First-principles data

formula & case & method & remark & log10(k∞,max/s⁻¹) at 200 °C & log10(k∞,max/s⁻¹) at 300 °C & log10(k∞,max/s⁻¹) at 400 °C \\
\hline
the gas-phase reaction WOCl4(NH3) → WOCl4 + NH3 & - & a collision-limit estimate on CCSD(T)//PBE0-D3(BJ) & not checked against measurements & 6.1 & 7.9 & 9.1 \\
gas-phase reaction SeMePh → SeMe + Ph & - & a collision-limit estimate on ωB97M(2)//PBE0-D3(BJ) & not checked against measurements & -16.4 & -10.3 & -6.0 \\
gas-phase reaction SrI2 → SrI + I & - & a collision-limit estimate on ωB97M-V//PBE0-D3(BJ) & not checked against measurements & -22.6 & -15.9 & -11.2 \\
gas-phase reaction MnCp(C2H4)(CO)2 → MnCp(C2H4)(CO) + CO & - & a collision-limit estimate on CCSD(T)//PBE0-D3(BJ) & not checked against measurements & 0.6 & 3.8 & 6.1 \\
gas-phase reaction Zr(OMe)3(SH) → Zr(OMe)3 + SH & - & a collision-limit estimate on PBE0-D3(BJ) & not checked against measurements & -23.4 & -16.1 & -11.0 \\
gas-phase reaction Te(SMe)2 → Te(SMe) + SMe & - & a collision-limit estimate on PBE0-D3(BJ) & not checked against measurements & -4.3 & -0.3 & 2.5 \\
gas-phase reaction YCp2(OSiMe3) → YCp2 + OSiMe3 & - & a collision-limit estimate on r2SCAN-D4//PBE0-D3(BJ) & not checked against measurements & -39.9 & -29.5 & -22.2 \\
gas-phase reaction La(thd)3 → La(thd)2 + thd & thd: 2,2,6,6-tetramethyl-3,5-heptanedionato & a collision-limit estimate on r2SCAN-D4//PBE0-D3(BJ) & not checked against measurements; the functionals disagree widely & -30.8 & -21.5 & -15.0 \\